| Formula | Functional | Clamped-ion relative permittivity | ε_static |
|---|---|---|---|
| amorphous Sb20Se80 | r²SCAN+rVV10 | 8.74 | 15.1 |